{"formula": "tetragonal RuCaP", "sg": "P4/nmm, tetragonal", "case": "(101)-oriented surface, 10.4 Å thick", "xc": "AM05", "remark": "doubtful: the cells may differ in a second way, such as a distortion that only some of them made, so their differences needn't come from the stated change", "work function [eV]": 2.53}
{"formula": "tetragonal NiTbSb₂", "sg": "P4/nmm, tetragonal", "case": "(100)-oriented surface, 4.3 Å thick", "xc": "PBEsol+DMFT", "largest lasting moment of a d shell in the paramagnet [μB]": 0.081, "largest instantaneous moment of a d shell [μB]": 0.976, "mass enhancement of the quasiparticles": 1.145}
{"formula": "TaNb14Sb", "sg": "P4/mmm", "case": "neutral Nb vacancy (site 5 of 5), 32-atom cell", "xc": "OFR2", "density of states within about 0.4 eV of the Fermi level [states/eV per atom]": 1.148}
{"formula": "wolframite-type NiMoO4", "sg": "P2/c", "case": "Pd substituting for Ni, 1 in 4", "xc": "r2SCAN meta-GGA", "lattice constant a [Å]": 4.596, "lattice constant b [Å]": 5.707, "lattice constant c [Å]": 4.902, "change in volume per atom [%]": 2.007}
{"formula": "trigonal ZnHg₂Te₃", "sg": "P3m1, trigonal", "case": "(112̄0)-oriented surface, 9.0 Å thick", "xc": "r2SCAN meta-GGA", "calculated band gap [eV]": 1.23}
{"formula": "rhombohedral ZnLaPS", "sg": "R3̄m, rhombohedral", "case": "(112̄0)-oriented surface, 10.8 Å thick", "xc": "HSE06 hybrid DFT", "ionization potential [eV]": 4.62}
{"formula": "PdSeO₃", "case": "neutral vacancy on the Se sublattice in a sheet, supercell size: 40 atoms", "xc": "DFT (PBEsol)", "calculated gap between filled and empty levels [eV]": 0.200}
{"formula": "orthorhombic PtCo₅Mn₆", "sg": "Immm, orthorhombic", "case": "(001)-oriented surface, 12.1 Å thick", "xc": "r2SCAN meta-GGA", "surface energy [J/m2]": 2.40}
{"formula": "rhombohedral GaIn₃Se₄", "sg": "R3m, rhombohedral", "case": "Br replacing Se (site 3 of 4), on 1 of 16 sublattice sites", "xc": "HSE06+D3(BJ)", "remark": "doubtful", "calculated widest gap near the Fermi level [eV]": 0.847}
{"formula": "monoclinic Al₂ZnAu₂La", "sg": "C2/m, monoclinic", "xc": "GAM", "density of states within about 0.4 eV of the Fermi level [states/eV per atom]": 0.546}
{"formula": "monoclinic PdZrSrTe₃", "sg": "P2₁/m, monoclinic", "case": "(010)-oriented surface, 4.1 Å thick", "xc": "HSE06 hybrid DFT", "calculated band gap [eV]": 1.48}
{"formula": "rhombohedral Ga₃Co₄Mg", "sg": "R3̄m, rhombohedral", "case": "(112̄0)-oriented surface, 6.1 Å thick", "xc": "DFT (PBEsol)", "mean distance to the nearest neighbour [Å]": 2.417, "distance between the film's outermost nuclei [Å]": 4.823, "shortest distance between two atoms [Å]": 2.336}